DFT results

[HSE06 hybrid DFT] Na2Cu2SeS [Pmmn]: computed minimum direct band gap = 1.40 eV, computed band-gap energy (incl. SOC) = 1.39 eV
[r2SCAN+rVV10] Hg3Se2S [C2, #5]: formation enthalpy = -0.25 eV/atom
[r2SCAN+rVV10] CsK2P [P6_3mc, #186]: bulk modulus B = 15 GPa
[r2SCAN meta-GGA] Be7SiN6 [Pmm2, #25]: formation enthalpy = -1.18 eV/atom
[r2SCAN meta-GGA] tellurium(IV) oxide(010) surface [Fdd2, #43]: E_surf = 0.49 J/m2
[strained cells' stresses (r2SCAN+rVV10)] Bi2TeS2 [R3m, #160]: longitudinal elastic stiffness given to AMSET = 62 GPa
[r2SCAN meta-GGA] YMgB4(131) surface [Cmmm, #65]: E_vac − E_F = 3.55 eV
[r2SCAN+rVV10] SrCaIn4Sb2As2(100) surface [P2_1/m, #11]: E_vac − E_F = 3.71 eV
[r2SCAN meta-GGA] SrCaYCu2Si2S [R3m, #160]: density = 4.22 g/cm³, signed distance to the hull of all other phases (positive above) = 20 meV per atom, E_coh = 4.55 eV/atom, DOS at the Fermi level = 0.18 per eV per atom
[r2SCAN meta-GGA] LiMgGeSi2N5(20-1) surface [P2_1, #4]: E_surf = 1.59 J/m2
[r2SCAN meta-GGA] MnCoP8 [P-1, #2]: formation enthalpy = -0.29 eV/atom
[r2SCAN+rVV10] La3Ac4Te8 [I4/mmm, #139]: formation enthalpy = -1.81 eV/atom
[r2SCAN+rVV10 with the gap of HSE06, with independent particles] Cs2GeSbS4I [P2_1, #4]: imaginary refractive index k of the film at 193 nm = 1.36, film refractive index at 193 nm = 2.21
[r2SCAN+U] AlWO4 [Cmmm, #65]: magnetic moment per atom = 0.00 Bohr magnetons per atom
[r2SCAN+rVV10] Na2LiCl2 [P-3m1, #164]: volume per atom = 23.0 Å3/atom
[the Boltzmann equation for a metal (r2SCAN, scaled by Ziman's formula, with PBEsol's spin-orbit correction)] LaLuTe2 [R-3m, #166], spin-orbit: if heavy: phonon-limited resistivity at 77 K from the Ziman formula (r2SCAN, including any spin-orbit correction) = 9.08 μΩ cm
[HSE06 hybrid DFT] AgMgF5 [C2/c, #15]: computed minimum direct band gap = 3.26 eV
[r2SCAN+rVV10] Nd2BiTe4(010) surface [Imma, #74]: E_surf = 0.45 J/m2
[r2SCAN meta-GGA] FePd [P4/nmm], (103) surface: E_vac − E_F = 4.48 eV
[r2SCAN+rVV10] NaHg [Pm-3m, #221]: magnetic moment per atom = 0.00 Bohr magnetons per atom
[Boltzmann equation in r2SCAN, with Fe's mass set to 140] Fe2Ga3N5 [I-4m2, #119], temperature: 300, mass of: Fe, mass: 140.0 (remark: without scattering by spins): Tr(κ_ph)/3 at T = 300 K from the phonon Boltzmann equation at the r2SCAN level, with one atomic species assigned a different mass = 68.46 W/(m·K), lattice thermal conductivity along the most conductive direction at 300 K (BTE, r2SCAN, atomic mass of one element changed) = 77.83 W/(m·K), r2SCAN BTE phonon thermal conductivity κ_ph in the direction of poorest heat conduction at 300 K, with one element assigned a different mass = 49.74 W/(m·K), lattice thermal conductivity anisotropy κ_max/κ_min at 300 K with one element's mass changed (BTE, r2SCAN) = 1.56, isotopically pure average lattice thermal conductivity at 300 K (r2SCAN, BTE, one element's mass changed) = 75.61 W/(m·K), a-axis lattice thermal conductivity κ_lat at 300 K with mass substitution on one element (r2SCAN, phonon BTE) = 77.83 W/(m·K)
[r2SCAN meta-GGA] La3Cu9Zn2 [Immm]: G = 25 GPa, modulus of elasticity = 68 GPa
[r2SCAN+rVV10] ThMg4As4 [R-3m, #166]: formation enthalpy = -0.94 eV/atom
[r2SCAN+U] ilmenite-type CuVO3 [R-3, #148], temperature: 300: r²SCAN+U Boltzmann transport lattice thermal conductivity κ_lat along [001] at 300 K = 2.36 W/(m·K)